SevenNet-0 (machine-learned potential) run on rhombohedral Mg2Mn5Se2Te5 in No. 160 (remark: not the ground state) finished: ΔHf = -0.41 eV atom⁻¹